Calculated properties

r2SCAN run on Li2ZrF6 (P-31m) finished: rms displacement along one axis at 298 K (Li) = 0.120 Å, rms displacement along one axis at 298 K (Zr) = 0.077 Å, rms displacement along one axis at 298 K (F) = 0.104 Å